- elementary step Ru(cyclo[CH2CHCHCHCHCH])(ads) → Ru(ads) + cyclo[CH2CHCHCHCHCH](ads) on the Ru(10-11) surface: rev-vdW-DF2 (remark: the barrier may be too low, as DFT didn't follow the whole path) d(Ru–C) at the transition state for the bond being cleaved 3.32 Å, absolute value of the transition-state imaginary frequency, frozen slab 45 cm^-1, q_Bader(ads) at the TS -0.65 e, zero-point energy correction to the forward activation energy -0.03 eV